{"compound": "MoN bound to the (001) face of β-Mo2N terminated by both molybdenum and nitrogen", "method": "r2SCAN+rVV10//rev-vdW-DF2", "remark": "the same calculation in rev-vdW-DF2 missed its lab check", "ΔEf (vs. Mo(s), NH3(g), H2(g)) [eV]": 1.53}
{"compound": "F on O's site in amorphous In-Zn oxide (In:Zn = 1:1)", "system": "at an O site originally bonded to Zn at 1.86 Å, Zn at 1.88 Å, In at 2.07 Å, Fermi level at the conduction band minimum, against ½F2 and ½O2", "method": "DD-PBE0", "remark": "a learned potential made the glass; not checked against measurements; one site in one model", "defect formation energy E^f[X^q] for q = +1 [eV]": -0.62, "defect formation energy E^f[X^q] for q = -1 [eV]": 0.05}
{"compound": "CH3O adsorbed on the Mo(321) surface", "method": "optB88-vdW//rev-vdW-DF2", "remark": "the same calculation in rev-vdW-DF2 missed its lab check", "E_f [CH4(g)/H2O(g)/H2(g) reference] [eV]": -0.92}
{"compound": "O at an interstitial site in amorphous In-Ga-Zn oxide (In:Ga:Zn = 3:2:1 at. ratio)", "system": "at a site where it rests at charge 0 as a peroxide ion, with O bonded to Ga at 1.93 Å, In at 2.28 Å, and O bonded to In at 2.25 Å, Fermi level at the conduction band minimum, against ½O2", "method": "HSE06 (relaxed in HSE06)", "remark": "a learned potential made the glass; not checked against measurements, and a related check on crystals missed; one site in one model; a lower form of another sort isn't counted", "defect formation energy E^f[X^q] for q = -1 [eV]": 0.80}
{"compound": "adsorbed CH3CH2CHC on Si-terminated C54-TiSi2(111)", "method": "rev-vdW-DF2", "remark": "this method missed its lab check", "formation energy (reference species: CH4(g), H2(g)) [eV]": 3.31}
{"compound": "an O vacancy near the interface of amorphous Al2O3 on amorphous InGaZn4O7", "system": "0.2 Å into the amorphous Al2O3 from interface 1, at a site bonded to 1 Al + 1 Ga + 2 Zn, Fermi level at the VBM of amorphous InGaZn4O7, against O2 molecules", "method": "HSE06", "remark": "one site in one model; not converged with the cell's size; not checked against measurements", "E^f (q = 0) [eV]": 4.69}
{"compound": "substitutional F on the O site in amorphous Ga-Zn-O (Ga:Zn = 5:1)", "system": "on a threefold O site with Ga neighbors at 1.87, 1.93 and 1.95 Å in the pristine host, Fermi energy at the conduction band edge, with respect to ½F2 and ½O2", "method": "HSE06", "remark": "a learned potential made the glass; not checked against measurements; one site in one model", "defect formation energy E^f[X^q] for q = -1 [eV]": 0.12}
{"compound": "CH2C(CH)OH adsorbed on the Ru(10-15) surface", "method": "RPBE//rev-vdW-DF2", "remark": "the same calculation in rev-vdW-DF2 missed its lab check", "E_f [CH4(g)/H2O(g)/H2(g) reference] [eV]": 3.90}
{"compound": "SiClN(CH3)2 adspecies on the Si-terminated (011) surface of PtSi (cell axes b < a < c)", "method": "optB88-vdW//rev-vdW-DF2", "remark": "the same calculation in rev-vdW-DF2 missed its lab check", "formation energy relative to CH4(g), NH3(g), SiH4(g), HCl(g) and H2(g) [eV]": -0.78}
{"compound": "N_O in amorphous In-Ga-Zn-O (In:Ga:Zn = 2:3:1)", "system": "O site coordinated by one Ga (1.91 Å), two Zn (1.95, 1.98 Å) and one In (2.20 Å) in the pristine host, Fermi level at CBM, relative to ½N2 and ½O2", "method": "HSE06", "remark": "a learned potential made the glass; not checked against measurements, and a related check on crystals missed; one site in one model", "defect formation energy E^f[X^q] for q = -1 [eV]": 3.31}
{"compound": "CH3CH2CH adsorbed on Si-terminated TiSi(210) (axes b < c < a)", "method": "rev-vdW-DF2", "remark": "this method missed its lab check", "formation energy (reference species: CH4(g), H2(g)) [eV]": 1.55}
{"compound": "CCHCHCCCHC adsorbed on the Ir(211) surface", "method": "rev-vdW-DF2", "remark": "this method missed its lab check", "formation energy (reference species: CH4(g), H2(g)) [eV]": 7.43}